DFT results

CdZnTe2 (space group P3m1) / LDA / volume 30.5 Å3/atom
Hf2Sn2C3O (space group R-3m), at 15 GPa / TM / volume 12.1 Å3/atom
IrCuC4 (space group Cmmm) / PBEsol / volume 10.6 Å3/atom
MgIn2SnN4 (space group I-42m) / BLYP / volume 16.1 Å3/atom
Sc2Se3 (space group Fddd) / BEEF-vdW / volume 24.8 Å3/atom
B2 NpSe / MACE-MPA-0 (machine-learned potential) / volume 22.0 Å3/atom
Pd4Ag3Sn2 (space group C2/m) / PBEsol / volume 16.4 Å3/atom
RhPtCuAl6 (space group P4mm) / PBEsol / volume 16.6 Å3/atom
AgNi2AsO6 (space group R3), no spin / r2SCAN / volume 10.1 Å3/atom
γ-TiAl (space group P4/mmm), -0.5% uniaxial strain along [001] / PBEsol / volume 15.8 Å3/atom
AgInSn (space group F-43m) / MS-PBEl / volume 24.5 Å3/atom
OsNi4 (space group Immm) / r2SCAN / volume 11.2 Å3/atom
TaCo (space group Pnma) / PET-OMat-S (machine-learned potential) / volume 14.4 Å3/atom
Ti3Co2Au3 (space group P-62m) / PET-OMAD-S (machine-learned potential) / volume 14.5 Å3/atom
In2Cu2Hf2Se5S (space group Pm) / r2SCAN / volume 24.0 Å3/atom
SnGe5 (space group Cm), at 0.5 GPa / PBEsol / volume 24.5 Å3/atom
Al2GeO (space group I-42d) / r2SCAN / volume 15.7 Å3/atom
Si2GeSn (space group Pmm2), +4.5% biaxial strain in the (001) plane / LDA / volume 24.8 Å3/atom
Ge10SSeTe8 (space group C2/m) / PET-OMat-S (machine-learned potential) / volume 26.5 Å3/atom
GaAl6NAs6 (space group Cm), +1.2% uniaxial strain along [100] / r2SCAN / volume 20.6 Å3/atom
Fe3GeN (space group Cmcm) / PET-OMat-S (machine-learned potential) / volume 10.6 Å3/atom
LaY2ScP4 (space group Imma), Imma order with 46% unlike pairs / PET-OMat-S (machine-learned potential) / volume 23.1 Å3/atom
Pt7Li3 (space group C2/m) / PET-OMat-S (machine-learned potential) / volume 14.5 Å3/atom
Li2MgSiTe4 (space group I-4) / BEEF-vdW / volume 31.5 Å3/atom